Simulation summary

compound & system & theory & remark & net Bader charge of the zirconium atom under attack [e] & leaving O Bader charge [e] & AIM charge on the attacking hydrogen atom from the reactant molecule [e] & AIM charge on the hydrogen atom being transferred [e] \\
\hline
ZrO$_{2}$ (amorphous) & reaction Zr-O + H2 → Zr-H + H-O of one molecule with one Zr-O bond, final state of the reaction at one typical site: 2.13 Å bond, attacked Zr with 6 O neighbors, leaving O with 3 Zr neighbors, angles to the bond 110° and 143° & r²SCAN+rVV10 & a learned potential made the glass; other bonds change too; the attacked bond doesn't fully break & 2.58 & -1.33 & -0.49 & 0.65 \\